When AlInO3 [P63/mmc, #194] is calculated with PBEsol, with HSE06's band energies, the relative contribution of acoustic phonons to the resistivity for conduction electrons, to the nearest 5 per cent is 0.00 %, the electron momentum relaxation time is 54 fs, the μn from full matrix elements, maximum over axes is 330 cm²/(V s), the n-type Seebeck coefficient magnitude predicted by that model for 10¹⁸ carriers/cm³ is 290 uV/K, the conduction-band density-of-states mass from the HSE06 band structure is 0.30 m0 and the relative contribution of acoustic modes to the resistivity of holes, to the nearest 5% is 10 %.
When ZnSiAsP [I212121, #24] is calculated with PBEsol, with HSE06's band energies, the relative contribution of acoustic phonons to the resistivity for conduction electrons, to the nearest 5 per cent is 15 %, the electron momentum relaxation time is 82 fs, the μn from full matrix elements, maximum over axes is 520 cm²/(V s), the n-type Seebeck coefficient magnitude predicted by that model for 10¹⁸ carriers/cm³ is 390 uV/K, the conduction-band density-of-states mass from the HSE06 band structure is 0.69 m0 and the weighted electron mobility μ(m*_DOS/me)^(3/2) is 200 cm²/(V s).
When LiAlTe2 [I-42d] is calculated with PBEsol, with HSE06's band energies, the relative contribution of acoustic phonons to the resistivity for conduction electrons, to the nearest 5 per cent is 5 %, the electron momentum relaxation time is 39 fs, the μn from full matrix elements, maximum over axes is 180 cm²/(V s), the n-type Seebeck coefficient magnitude predicted by that model for 10¹⁸ carriers/cm³ is 360 uV/K, the conduction-band density-of-states mass from the HSE06 band structure is 0.45 m0 and the in-plane (basal) mobility of electrons in a uniaxial crystal is 180 cm²/(V s).
When ErRbO2 [R-3m, #166] is calculated with PBEsol, with HSE06's band energies, the relative contribution of acoustic phonons to the resistivity for conduction electrons, to the nearest 5 per cent is 5 %, the electron momentum relaxation time is 16 fs, the μn from full matrix elements, maximum over axes is 56 cm²/(V s), the n-type Seebeck coefficient magnitude predicted by that model for 10¹⁸ carriers/cm³ is 470 uV/K, the conduction-band density-of-states mass from the HSE06 band structure is 1.25 m0 and the in-plane (basal) mobility of electrons in a uniaxial crystal is 56 cm²/(V s).
We ran PBEsol, with HSE06's band energies on Ag2Ba3S4 [C2/m, #12] and found that its relative contribution of acoustic phonons to the resistivity for conduction electrons, to the nearest 5 per cent is 0.00 %, its electron momentum relaxation time is 15 fs, its μn from full matrix elements, maximum over axes is 78 cm²/(V s), its n-type Seebeck coefficient magnitude predicted by that model for 10¹⁸ carriers/cm³ is 320 uV/K, its conduction-band density-of-states mass from the HSE06 band structure is 0.34 m0 and its relative contribution of acoustic modes to the resistivity of holes, to the nearest 5% is 0.00 %.
When MgHfN2 [I41/amd] is calculated with PBEsol, with HSE06's band energies, the relative contribution of acoustic phonons to the resistivity for conduction electrons, to the nearest 5 per cent is 5 %, the electron momentum relaxation time is 76 fs, the μn from full matrix elements, maximum over axes is 660 cm²/(V s), the n-type Seebeck coefficient magnitude predicted by that model for 10¹⁸ carriers/cm³ is 310 uV/K, the conduction-band density-of-states mass from the HSE06 band structure is 0.36 m0 and the in-plane (basal) mobility of electrons in a uniaxial crystal is 660 cm²/(V s).
When ordered Ga0.75Al0.25P [I-42m, #121] is calculated with PBEsol, with HSE06's band energies, the relative contribution of acoustic phonons to the resistivity for conduction electrons, to the nearest 5 per cent is 25 %, the electron momentum relaxation time is 62 fs, the μn from full matrix elements, maximum over axes is 310 cm²/(V s), the n-type Seebeck coefficient magnitude predicted by that model for 10¹⁸ carriers/cm³ is 470 uV/K, the conduction-band density-of-states mass from the HSE06 band structure is 1.31 m0 and the in-plane (basal) mobility of electrons in a uniaxial crystal is 260 cm²/(V s).
We ran PBEsol, with HSE06's band energies on PdHo2BaO5 [P4/mbm, #127] and found that its relative contribution of acoustic phonons to the resistivity for conduction electrons, to the nearest 5 per cent is 0.00 %, its electron momentum relaxation time is 2 fs, its μn from full matrix elements, maximum over axes is 3 cm²/(V s), its n-type Seebeck coefficient magnitude predicted by that model for 10¹⁸ carriers/cm³ is 680 uV/K, its conduction-band density-of-states mass from the HSE06 band structure is 7.75 m0 and its in-plane (basal) mobility of electrons in a uniaxial crystal is 1 cm²/(V s).
We ran PBEsol, with HSE06's band energies on cadmium silicon phosphide (CdSiP2) [I-42d, #122] and found that its relative contribution of acoustic phonons to the resistivity for conduction electrons, to the nearest 5 per cent is 20 %, its electron momentum relaxation time is 110 fs, its μn from full matrix elements, maximum over axes is 630 cm²/(V s), its n-type Seebeck coefficient magnitude predicted by that model for 10¹⁸ carriers/cm³ is 320 uV/K, its conduction-band density-of-states mass from the HSE06 band structure is 0.36 m0 and its relative contribution of acoustic modes to the resistivity of holes, to the nearest 5% is 10 %.
We ran PBEsol, with HSE06's band energies on InMg2AgTe4 [I-42m, #121] and found that its relative contribution of acoustic phonons to the resistivity for conduction electrons, to the nearest 5 per cent is 0.00 %, its electron momentum relaxation time is 75 fs, its μn from full matrix elements, maximum over axes is 830 cm²/(V s), its n-type Seebeck coefficient magnitude predicted by that model for 10¹⁸ carriers/cm³ is 240 uV/K, its conduction-band density-of-states mass from the HSE06 band structure is 0.16 m0 and its in-plane (basal) mobility of electrons in a uniaxial crystal is 830 cm²/(V s).
When Bi2BaO6 [P-31m, #162] is calculated with PBEsol, with HSE06's band energies, the relative contribution of acoustic phonons to the resistivity for conduction electrons, to the nearest 5 per cent is 0.00 %, the electron momentum relaxation time is 14 fs, the μn from full matrix elements, maximum over axes is 58 cm²/(V s), the n-type Seebeck coefficient magnitude predicted by that model for 10¹⁸ carriers/cm³ is 360 uV/K, the conduction-band density-of-states mass from the HSE06 band structure is 0.47 m0 and the in-plane (basal) mobility of electrons in a uniaxial crystal is 58 cm²/(V s).
We ran PBEsol, with HSE06's band energies on Ba2CuScO4 [P4/mmm] and found that its relative contribution of acoustic phonons to the resistivity for conduction electrons, to the nearest 5 per cent is 5 %, its electron momentum relaxation time is 9 fs, its μn from full matrix elements, maximum over axes is 10 cm²/(V s), its n-type Seebeck coefficient magnitude predicted by that model for 10¹⁸ carriers/cm³ is 560 uV/K, its conduction-band density-of-states mass from the HSE06 band structure is 2.38 m0 and its in-plane (basal) mobility of electrons in a uniaxial crystal is 10 cm²/(V s).
When Be2Si2As3P [C2] is calculated with PBEsol, with HSE06's band energies, the relative contribution of acoustic phonons to the resistivity for conduction electrons, to the nearest 5 per cent is 25 %, the electron momentum relaxation time is 140 fs, the μn from full matrix elements, maximum over axes is 900 cm²/(V s), the n-type Seebeck coefficient magnitude predicted by that model for 10¹⁸ carriers/cm³ is 360 uV/K, the conduction-band density-of-states mass from the HSE06 band structure is 0.49 m0 and the relative contribution of acoustic modes to the resistivity of holes, to the nearest 5% is 20 %.
We ran PBEsol, with HSE06's band energies on SnBa2Se2S2 [Ama2, #40] and found that its relative contribution of acoustic phonons to the resistivity for conduction electrons, to the nearest 5 per cent is 5 %, its electron momentum relaxation time is 11 fs, its μn from full matrix elements, maximum over axes is 45 cm²/(V s), its n-type Seebeck coefficient magnitude predicted by that model for 10¹⁸ carriers/cm³ is 370 uV/K, its conduction-band density-of-states mass from the HSE06 band structure is 0.50 m0 and its relative contribution of acoustic modes to the resistivity of holes, to the nearest 5% is 5 %.
We ran PBEsol, with HSE06's band energies on sodium tetrachloroindate (NaInCl4) [C2/m, #12] and found that its relative contribution of acoustic phonons to the resistivity for conduction electrons, to the nearest 5 per cent is 0.00 %, its electron momentum relaxation time is 8 fs, its μn from full matrix elements, maximum over axes is 29 cm²/(V s), its n-type Seebeck coefficient magnitude predicted by that model for 10¹⁸ carriers/cm³ is 380 uV/K, its conduction-band density-of-states mass from the HSE06 band structure is 0.53 m0 and its weighted electron mobility μ(m*_DOS/me)^(3/2) is 11 cm²/(V s).